Calculated properties

Compound & Symmetry & Case & Theory & Result \\
\hline
MnS & - & 2D sheet & DFT (PBEsol) & density of electronic states g(E) within roughly 0.2 eV on either side of the Fermi level 0.704 states/eV per atom; spin polarization near E$_{F}$ -22.07 %; largest atomic spin magnetic moment 1.175 Bohr magnetons \\
CuCo2Ge2 & Pmma & +0.8% biaxial strain in the (100) plane & DFT (PBE) & density of electronic states g(E) within roughly 0.2 eV on either side of the Fermi level 0.580 states/eV per atom; spin polarization near E$_{F}$ -10.72 %; largest atomic spin magnetic moment 0.400 Bohr magnetons; elastic strain energy 1.575 meV per atom; mean in-plane stress σ$_{∥}$ (positive = tensile) 2.442 GPa \\
θ-TaN & P-6m2 & -3% biaxial strain in the (0001) plane & DFT (PBE) & density of electronic states g(E) within roughly 0.2 eV on either side of the Fermi level 0.030 states/eV per atom; elastic strain energy 52.06 meV per atom; mean in-plane stress σ$_{∥}$ (positive = tensile) -27.17 GPa \\
stannite Cu2MnSnSe4 & I-42m & +3.6% shear strain between [001] and [100] & DFT (PBE) & density of electronic states g(E) within roughly 0.2 eV on either side of the Fermi level 0.194 states/eV per atom; spin polarization near E$_{F}$ 7.99 %; largest atomic spin magnetic moment 4.571 Bohr magnetons \\
Bi$_{4}$CdGa$_{4}$Ni & C222, #21 & at 1.5 GPa & vdW-DF-cx & density of electronic states g(E) within roughly 0.2 eV on either side of the Fermi level 0.497 states/eV per atom \\
Ga$_{6}$TaW & C2/m, #12 & - & DFT-LDA & density of electronic states g(E) within roughly 0.2 eV on either side of the Fermi level 0.461 states/eV per atom \\
Al$_{3}$Cu$_{2}$ & Immm, #71 & +1.6% uniaxial strain along [100], other dimensions held & PBE+D3(BJ) & density of electronic states g(E) within roughly 0.2 eV on either side of the Fermi level 0.351 states/eV per atom \\
LaAu2 & P6/mmm & - & r2SCAN meta-GGA & density of electronic states g(E) within roughly 0.2 eV on either side of the Fermi level 0.760 states/eV per atom; Fermi-surface average of v$_{F}$ 4.852 10⁵ m/s \\
MoReS$_{2}$Te$_{2}$ & P3m1, #156 & +1.6% uniaxial strain along [0001] & PBE+D3(BJ) & density of electronic states g(E) within roughly 0.2 eV on either side of the Fermi level 0.430 states/eV per atom; elastic strain energy 0.992 meV per atom; longitudinal stress in uniaxial tension (+) or compression (−) 0.985 GPa \\
Cu3PSb & P-6m2 & at 5 GPa & revPBE+D3(BJ) & density of electronic states g(E) within roughly 0.2 eV on either side of the Fermi level 0.647 states/eV per atom \\
C$_{5}$HfNb$_{2}$Ta$_{2}$ & R$\bar{3}$m, #166 & -4.5% biaxial strain in the (0001) plane, other dimensions held & DFT (PBEsol) & density of electronic states g(E) within roughly 0.2 eV on either side of the Fermi level 0.283 states/eV per atom \\
rock-salt ScSe & Fm-3m & +0.8% uniaxial strain along [111] & DFT (PBE) & density of electronic states g(E) within roughly 0.2 eV on either side of the Fermi level 0.643 states/eV per atom; Fermi-surface average of v$_{F}$ 6.222 10⁵ m/s; elastic strain energy 0.256 meV per atom; longitudinal stress in uniaxial tension (+) or compression (−) 0.499 GPa \\
HgMnTe$_{2}$ & P$\bar{3}$m1, #164 & - & DFT (PBE) & density of electronic states g(E) within roughly 0.2 eV on either side of the Fermi level 0.493 states/eV per atom; Fermi-surface average of v$_{F}$ 3.695 10⁵ m/s; spin polarization near E$_{F}$ -17.70 %; largest atomic spin magnetic moment 2.727 Bohr magnetons \\
Ti$_{3}$Zn & Pmm2, #25 & - & DFT (PBEsol) & density of electronic states g(E) within roughly 0.2 eV on either side of the Fermi level 1.036 states/eV per atom; Fermi-surface average of v$_{F}$ 1.521 10⁵ m/s \\
Hf$_{2}$Si$_{4}$TiZr & Pmm2, #25 & - & LAK & density of electronic states g(E) within roughly 0.2 eV on either side of the Fermi level 0.383 states/eV per atom \\
Sr2CdAlBi4 & I-4m2 & - & LAK & density of electronic states g(E) within roughly 0.2 eV on either side of the Fermi level 0.237 states/eV per atom \\